DFT results

We ran r2SCAN on r2SCAN+rVV10 geometries on an F atom (bonded to Ta of the surface; one of 3 alike) of reacted ClF3 (split into Cl (on Ta) and 3 × F (on Ta)) on clean, distorted cubic TaN(100) surface (adsorption density 0.65 nm⁻²) (remark: the thin slab distorts; the surface is metastable, as it has a lower form; other products may be lower) and found that its F Bader charge (ground state) is -0.68 e, its Q_Bader of F (final state, incl. core-hole charge) is 0.01 e and its Bader electrons gained by the adsorbate upon core-hole creation (overestimates the charge transfer) is 0.36.
When an F atom (bonded to Si of the surface; one of 2 alike) of reacted XeF2 (split into Xe (with no bond to the surface) and 2 × F (on Si)) on Si(100)-(2×1) with the dangling bond of every dimer atom saturated by one H (adsorption density 0.85 nm⁻²) is calculated with r2SCAN on r2SCAN+rVV10 geometries (remark: other products may be lower), the F Bader charge (ground state) is -0.88 e, the Q_Bader of F (final state, incl. core-hole charge) is -0.07 e and the Bader electrons gained by the adsorbate upon core-hole creation (overestimates the charge transfer) is 0.17.